model 2 of the a-SiO2/a-InGaZnO4 interface with a nearby O vacancy and added H (at a depth of 2.1 Å in amorphous InGaZnO4 from interface 2) was studied in HISS (remark: one site in one model; not checked against measurements), where its H binding energy at fixed charge state q = +1 (free-atom reference, positive = bound) equals 3.57 eV.